We ran DD-PBE0 on HSE06 geometries on a pair made of fluorine substituting for oxygen and yttrium substituting for hafnium in ordered Hf$_{0.5}$Zr$_{0.5}$O$_2$ (Pc, monoclinic) (polar orthorhombic phase, Hf and Zr in alternate (001) planes, charge +1, spin 1/2, on the O site with 2 Hf and 1 Zr at a mean 2.11 Å, about C1 symmetry, nucleus: Zr with 7 O at 2.09 to 2.26 Å, 2.12 Å from the atom with the most spin) (remark: a lower, rearranged state exists; the isotropic part lacks core polarization) and found that its axial ⁹¹Zr hyperfine coupling b (A∥ = a + 2b) is 0.33 MHz.